{"compound": "the aqueous cleavage of the Ge-O bond of Ge(OH)2F-OSiH3 (a cluster model of SiGe's oxide) by water", "system": "3 further explicit waters, in pure water, associative path", "method": "PBE0-D3(BJ)/SMD//B3LYP-D4", "remark": "this method missed its lab check; the change with temperature is unreliable", "log10 of the Eyring rate per bond in s⁻¹ (80 °C, in pure water)": 7.7, "log10 of the Eyring rate per bond in s⁻¹ (160 °C, in pure water)": 7.1}
{"compound": "silicon–carbon bond rupture by F⁻ together with NH4⁺ in water for the SiF3–CH3 cluster representing a low-k organosilicate", "system": "1 M pre-complexed etchant, +3 explicit H2O, associative route", "method": "PBE0-D3(BJ)/SMD//B3LYP-D4", "remark": "this method missed its lab check; the change with temperature is unreliable", "log10 of the Eyring rate per bond in s⁻¹ (80 °C, 1 mol/L of preassociated etchant)": -7.3}
{"compound": "H3PO4 attack on a Ga(OH)2(H2O)-AsH2 cluster representing GaAs with Ga–As bond rupture in aqueous medium", "system": "2 added explicit waters, c(etchant) = 1 mol/L, via initial addition of the new group to the metal", "method": "PBE0-D3(BJ)/SMD//B3LYP-D4", "remark": "this method missed its lab check; the change with temperature is unreliable; the metal has fewer neighbors than in many solids, so may react far more easily than its film; the metal may hold too few waters; ωB97M-V's barriers on metals are below measured ones", "log10 of the Eyring rate per bond in s⁻¹ (80 °C, 1 mol/L of etchant)": 4.3, "log10 of the Eyring rate per bond in s⁻¹ (160 °C, 1 mol/L of etchant)": 6.0}
{"compound": "water-induced Ga–Sb bond scission in aqueous Ga(OH)2(H2O)-SbH2 (a molecular model of GaSb)", "system": "hydrolytic cleavage in neat water with 3 additional explicit waters", "method": "r²SCAN-D4/SMD//B3LYP-D4", "remark": "this method missed its lab check; the change with temperature is unreliable; the metal has fewer neighbors than in many solids, so may react far more easily than its film; the metal may hold too few waters; ωB97M-V's barriers on metals are below measured ones", "log10 of the Eyring rate per bond in s⁻¹ (80 °C, in pure water)": -1.1, "log10 of the Eyring rate per bond in s⁻¹ (160 °C, in pure water)": 0.4}
{"compound": "aqueous-phase Ge–Ge cleavage reaction of GeH(GeH3)2-GeH3 (a cluster model for Ge) with F⁻", "system": "3 additional explicit water molecules, 1 M etchant, direct pathway without adduct formation", "method": "PBE0-D3(BJ)/SMD//B3LYP-D4", "remark": "this method missed its lab check; the change with temperature is unreliable; ωB97M-V's barriers for Ge and SiGe are far above those from measured etch rates", "log10 of the Eyring rate per bond in s⁻¹ (80 °C, 1 mol/L of etchant)": -13.1}
{"compound": "the aqueous oxidation of the Si-Ge bond of Si(SiH3)2(OH)-GeH3 (a cluster model of SiGe) by H2O2", "system": "3 further explicit waters, etchant at 1 mol/L, multistep oxidation", "method": "r²SCAN-D4/SMD//B3LYP-D4", "remark": "this method missed its lab check; the change with temperature is unreliable; ωB97M-V's barriers for Ge and SiGe are far above those from measured etch rates", "log10 of the Eyring rate per bond in s⁻¹ (80 °C, 1 mol/L of etchant)": 2.0}
{"compound": "the aqueous cleavage of the Ti-N bond of Ti(OH)3-NH2 (a cluster model of the oxidised surface of a nitride of Ti) by HF", "system": "3 further explicit waters, etchant at 1 mol/L, a path on which the metal first binds the new group", "method": "r²SCAN-D4/SMD//B3LYP-D4", "remark": "this method missed its lab check; the change with temperature is unreliable; the metal has fewer neighbors than in many solids, so may react far more easily than its film; the metal may hold too few waters; ωB97M-V's barriers on metals are below measured ones", "log10 of the Eyring rate per bond in s⁻¹ (80 °C, 1 mol/L of etchant)": 8.8}
{"compound": "Si–Si oxidation by HO2⁻(aq) in silicon modeled as the SiH(OH)2-SiH3 cluster", "system": "reactants plus 3 explicit H2O, etchant conc. 1 M, multistep oxidative route", "method": "DLPNO-CCSD(T)/CBS//B3LYP-D4 plus ωB97M-V/SMD solvation", "remark": "this method missed its lab check; the change with temperature is unreliable", "log10 of the Eyring rate per bond in s⁻¹ (80 °C, 1 mol/L of etchant)": 8.1}
{"compound": "aqueous cleavage of the Ta-N bond of TaO(OH)2-NHTaO(OH)2 (a cluster model of the oxidised surface of a nitride of Ta) by HO2⁻ (keeping its O-O bond)", "system": "3 added explicit waters, c(etchant) = 1 mol/L, via initial addition of the new group to the metal", "method": "LC-ωPBE-D3(BJ)/SMD//B3LYP-D4", "remark": "this method missed its lab check; the change with temperature is unreliable; a lower path may exist; the metal has fewer neighbors than in many solids, so may react far more easily than its film; the metal may hold too few waters; ωB97M-V's barriers on metals are below measured ones; forms with a further bridge, which can be much lower, were left out", "log10 of the Eyring rate per bond in s⁻¹ (80 °C, 1 mol/L of etchant)": 4.4}
{"compound": "aqueous cleavage of the Si-Si bond of Si(OSiH3)(SiH3)2-SiH3 (a cluster model of silicon under its native oxide) by water", "system": "extra explicit H2O: 3, medium: pure water, mechanism: associative", "method": "PBE0-D3(BJ)/SMD//B3LYP-D4", "remark": "this method missed its lab check; the change with temperature is unreliable; a lower path may exist", "log10 of the Eyring rate per bond in s⁻¹ (80 °C, in pure water)": -4.4, "log10 of the Eyring rate per bond in s⁻¹ (160 °C, in pure water)": -2.8}
{"compound": "neutral aqueous hydrolysis of the Si–O linkage in a Si(NHSiH3)2(OH)-OSiH3 cluster representing silicon oxynitride", "system": "extra explicit H2O: 3, medium: pure water, mechanism: associative", "method": "ωB97M-V/C-PCM//B3LYP-D4", "remark": "this method missed its lab check; the change with temperature is unreliable", "log10 of the Eyring rate per bond in s⁻¹ (80 °C, in pure water)": -2.9, "log10 of the Eyring rate per bond in s⁻¹ (160 °C, in pure water)": -1.9}
{"compound": "the aqueous cleavage of the Si-O bond of Si(OH)3-OSn(OH)3 (a cluster model of a silicate of Sn) by HF", "system": "3 further explicit waters, etchant at 1 mol/L, associative path", "method": "ωB97M-V/C-PCM//B3LYP-D4", "remark": "this method missed its lab check; the change with temperature is unreliable; the metal has fewer neighbors than in many solids, so may react far more easily than its film; the metal may hold too few waters; forms with a further bridge, which can be much lower, were left out", "log10 of the Eyring rate per bond in s⁻¹ (80 °C, 1 mol/L of etchant)": 4.7}
{"compound": "aqueous hydrolysis of [B(OH)F2-F]⁻ at its B–F bond with the help of HF", "system": "reactants plus 3 explicit H2O, etchant conc. 1 M, dissociative mechanism", "method": "PBE0-D3(BJ)/SMD//B3LYP-D4", "remark": "this method missed its lab check; the change with temperature is unreliable; rough, as its top isn't a saddle", "log10 of the Eyring rate per bond in s⁻¹ (80 °C, 1 mol/L of etchant)": -0.6}
{"compound": "SiH(SiH3)2-SiH3 + OH⁻ + N(CH3)4⁺ (aqueous Si–Si cleavage, Si cluster model)", "system": "1 M pre-complexed etchant, +3 explicit H2O, associative route", "method": "r²SCAN-D4/SMD//B3LYP-D4", "remark": "this method missed its lab check; the change with temperature is unreliable", "log10 of the Eyring rate per bond in s⁻¹ (80 °C, 1 mol/L of preassociated etchant)": 2.2}
{"compound": "aqueous cleavage of the B-O bond of B(OH)2-OSi(OH)3 (a cluster model of borosilicate glass) by water (helped by ethylenediamine)", "system": "3 extra explicit H2O, [etchant] = 1 M, associative pathway", "method": "LC-ωPBE-D3(BJ)/SMD//B3LYP-D4", "remark": "this method missed its lab check; the change with temperature is unreliable", "log10 of the Eyring rate per bond in s⁻¹ (80 °C, 1 mol/L of etchant)": 5.6}
{"compound": "the aqueous cleavage of the Si-O bond of Si(OSiH3)(OH)F-OSiH3 (a cluster model of SiO2) by HF with H3O⁺", "system": "3 further explicit waters, etchant at 1 mol/L, its parts already together, associative path", "method": "LC-ωPBE-D3(BJ)/SMD//B3LYP-D4", "remark": "this method missed its lab check; the change with temperature is unreliable", "log10 of the Eyring rate per bond in s⁻¹ (80 °C, 1 mol/L of preassociated etchant)": 2.5}
{"compound": "the aqueous cleavage of the Sb-O bond of Sb(OH)2-OSb(OH)2 (a cluster model of the native oxide of a III-V compound of Sb) by HF2⁻", "system": "3 further explicit waters, etchant at 1 mol/L, associative path", "method": "r²SCAN-D4/SMD//B3LYP-D4", "remark": "this method missed its lab check; the change with temperature is unreliable", "log10 of the Eyring rate per bond in s⁻¹ (80 °C, 1 mol/L of etchant)": 7.7}
{"compound": "Si(SiH3)(OH)2-SiH3 + OH⁻ + N(CH3)4⁺ (aqueous Si–Si cleavage, Si cluster model)", "system": "1 M pre-complexed etchant, +3 explicit H2O, associative route", "method": "LC-ωPBE-D3(BJ)/SMD//B3LYP-D4", "remark": "this method missed its lab check; the change with temperature is unreliable", "log10 of the Eyring rate per bond in s⁻¹ (80 °C, 1 mol/L of preassociated etchant)": 4.1}
{"compound": "oxidation of the Ge-Ge bond in the SiGe cluster model Ge(SiH3)2(OH)-GeH3 by aqueous H2O2", "system": "microsolvated by 3 additional waters, 1 mol/L etchant, concerted oxidation", "method": "LC-ωPBE-D3(BJ)/SMD//B3LYP-D4", "remark": "this method missed its lab check; the change with temperature is unreliable; B3LYP-D4 and ωB97M-V disagree, so the saddle may be misplaced; ωB97M-V's barriers for Ge and SiGe are far above those from measured etch rates", "log10 of the Eyring rate per bond in s⁻¹ (80 °C, 1 mol/L of etchant)": -17.3}
{"compound": "water-induced Ge–Si bond scission in aqueous GeHF2-SiH3 (a molecular model of SiGe)", "system": "extra explicit H2O: 3, medium: pure water, mechanism: associative", "method": "DLPNO-CCSD(T)/CBS//B3LYP-D4 plus ωB97M-V/SMD solvation", "remark": "this method missed its lab check; the change with temperature is unreliable; ωB97M-V's barriers for Ge and SiGe are far above those from measured etch rates", "log10 of the Eyring rate per bond in s⁻¹ (80 °C, in pure water)": -14.7, "log10 of the Eyring rate per bond in s⁻¹ (160 °C, in pure water)": -11.0}
{"compound": "aqueous-phase peracetic acid oxidation of the Ge-Si bond in a GeH3-SiH3 cluster representing SiGe", "system": "microsolvated by 3 additional waters, 1 mol/L etchant, concerted oxidation", "method": "r²SCAN-D4/SMD//B3LYP-D4", "remark": "this method missed its lab check; the change with temperature is unreliable; ωB97M-V's barriers for Ge and SiGe are far above those from measured etch rates", "log10 of the Eyring rate per bond in s⁻¹ (80 °C, 1 mol/L of etchant)": 0.8}
{"compound": "the aqueous cleavage of the Si-F bond of Si(OH)3-F by water (helped by F⁻)", "system": "3 further explicit waters, etchant at 1 mol/L, associative path", "method": "DLPNO-CCSD(T)/CBS//B3LYP-D4 plus ωB97M-V/SMD solvation", "remark": "this method missed its lab check; the change with temperature is unreliable", "log10 of the Eyring rate per bond in s⁻¹ (80 °C, 1 mol/L of etchant)": 1.2}
{"compound": "aqueous cleavage of the Si-O bond of Si(OH)3-OH by HF2⁻ with NH4⁺", "system": "1 M pre-complexed etchant, +3 explicit H2O, associative route", "method": "ωB97M-V/C-PCM//B3LYP-D4", "remark": "this method missed its lab check; the change with temperature is unreliable", "log10 of the Eyring rate per bond in s⁻¹ (80 °C, 1 mol/L of preassociated etchant)": 4.0}
{"compound": "aqueous-phase Ge–O bond scission by HF + H3O⁺ in the GeO2 model cluster GeF3-OGe(OH)3", "system": "1 M pre-complexed etchant, +3 explicit H2O, associative route", "method": "LC-ωPBE-D3(BJ)/SMD//B3LYP-D4", "remark": "this method missed its lab check; the change with temperature is unreliable", "log10 of the Eyring rate per bond in s⁻¹ (80 °C, 1 mol/L of preassociated etchant)": 6.1}
{"compound": "aqueous cleavage of the Ga-O bond of Ga(OH)2(H2O)-OSi(OH)3 (a cluster model of a silicate of Ga) by acid hydrolysis with H3O⁺", "system": "1 M etchant, +3 explicit H2O, hydrolytic cleavage", "method": "r²SCAN-D4/SMD//B3LYP-D4", "remark": "this method missed its lab check; the change with temperature is unreliable; the metal has fewer neighbors than in many solids, so may react far more easily than its film; the metal may hold too few waters; ωB97M-V's barriers on metals are below measured ones; forms with a further bridge, which can be much lower, were left out", "log10 of the Eyring rate per bond in s⁻¹ (80 °C, 1 mol/L of etchant)": 8.6, "log10 of the Eyring rate per bond in s⁻¹ (160 °C, 1 mol/L of etchant)": 7.3}
{"compound": "the aqueous cleavage of the Ge-H bond of GeH(GeH3)(OH)-H (a cluster model of germanium) by water", "system": "3 further explicit waters, in pure water, direct path with no adduct", "method": "r²SCAN-D4/SMD//B3LYP-D4", "remark": "this method missed its lab check; the change with temperature is unreliable; ωB97M-V's barriers for Ge and SiGe are far above those from measured etch rates", "log10 of the Eyring rate per bond in s⁻¹ (80 °C, in pure water)": -8.8, "log10 of the Eyring rate per bond in s⁻¹ (160 °C, in pure water)": -6.3}
{"compound": "the aqueous cleavage of the Ge-O bond of GeCl(OH)2-OGeH3 (a cluster model of GeO2) by HCl", "system": "3 further explicit waters, etchant at 1 mol/L, its parts already together, associative path", "method": "ωB97M-V/C-PCM//B3LYP-D4", "remark": "this method missed its lab check; the change with temperature is unreliable", "log10 of the Eyring rate per bond in s⁻¹ (80 °C, 1 mol/L of preassociated etchant)": 7.0}
{"compound": "aqueous cleavage of the Si-Si bond of SiH-Si at a corner of a ten-atom cage cut from silicon and capped with H, as on a (111) face (a cluster model of silicon) by HF", "system": "3 extra explicit H2O, [etchant] = 1 M, associative pathway", "method": "ωB97M-V/C-PCM//B3LYP-D4", "remark": "this method missed its lab check; the change with temperature is unreliable", "log10 of the Eyring rate per bond in s⁻¹ (80 °C, 1 mol/L of etchant)": -8.9}
{"compound": "B-O bond breaking by aqueous NH3 etchant in a B(OH)2-OSi(OH)3 cluster model of BSG (borosilicate glass)", "system": "3 extra explicit H2O, [etchant] = 1 M, associative pathway", "method": "ωB97M-V/C-PCM//B3LYP-D4", "remark": "this method missed its lab check; the change with temperature is unreliable", "log10 of the Eyring rate per bond in s⁻¹ (80 °C, 1 mol/L of etchant)": -4.0}
{"compound": "the aqueous cleavage of the Si-O bond of SiH3-OH by H3PO4", "system": "3 further explicit waters, etchant at 1 mol/L, associative path", "method": "ωB97M-V/C-PCM//B3LYP-D4", "remark": "this method missed its lab check; the change with temperature is unreliable", "log10 of the Eyring rate per bond in s⁻¹ (80 °C, 1 mol/L of etchant)": 1.9, "log10 of the Eyring rate per bond in s⁻¹ (160 °C, 1 mol/L of etchant)": 2.3}
{"compound": "wet-etch step in which F⁻(aq) cleaves the B-O bond of B(OH)F-OSi(OH)3 (model cluster for borosilicate glass)", "system": "3 extra explicit H2O, [etchant] = 1 M, associative pathway", "method": "DLPNO-CCSD(T)/CBS//B3LYP-D4 plus ωB97M-V/SMD solvation", "remark": "this method missed its lab check; the change with temperature is unreliable; rough, as its top isn't a saddle", "log10 of the Eyring rate per bond in s⁻¹ (80 °C, 1 mol/L of etchant)": -1.5}
{"compound": "aqueous cleavage of the Hf-O bond of Hf(OH)3-OY(OH)2(H2O) (a cluster model of doped or mixed HfO2) by HF with H3O⁺", "system": "via initial addition of the incoming ligand to the metal, 1 M etchant as a preformed complex, 3 added explicit waters", "method": "ωB97M-V/C-PCM//B3LYP-D4", "remark": "this method missed its lab check; the change with temperature is unreliable; the metal has fewer neighbors than in many solids, so may react far more easily than its film; the metal may hold too few waters; ωB97M-V's barriers on metals are below measured ones; forms with a further bridge, which can be much lower, were left out", "log10 of the Eyring rate per bond in s⁻¹ (80 °C, 1 mol/L of preassociated etchant)": 2.3}